| Crystal | System | Functional | Remark | ΔBE(Ru 3d5/2) vs. the substrate peak [eV] | Ru 3d5/2 CLS in the initial-state approximation, relative to the substrate peak [eV] | Ru 3d5/2 final-state shift vs. the substrate line [eV] |
|---|---|---|---|---|---|---|
| bare (110) face of RuAl | surface Ru atom (bonded to H, 6 Al and 4 Ru; level with the adsorbate-free surface's top heavy atom) beside intact adsorbed SiH3(NiPr2), coverage 1.00 per nm² | r2SCAN ΔSCF on r2SCAN+rVV10 geometries | its lab check passed, but had no case like this; at best metastable, as a reacted form is lower | -0.04 | 0.08 | -0.12 |